DFT results

| crystal | symmetry | case | functional | volume [Å³/atom] |
|---|---|---|---|---|
| La2BiFeO6 | P-6m2 | - | RPBE | 17 |
| InGa2N2As | P3m1 | at 6 GPa | PET-OMat-S (machine-learned potential) | 15 |